Calculated properties

the intermediate in the aqueous cleavage of the In-P bond of In(OH)2(H2O)-PH2 (a cluster model of InP) by acid hydrolysis with H3O⁺, 4 further explicit waters, etchant at 1 mol/L, hydrolysis; at this point: with the bond whole and no new group other than water on the metal by B3LYP-D4/C-PCM -> indium–phosphorus separation along the bond to the leaving group 2.711 Å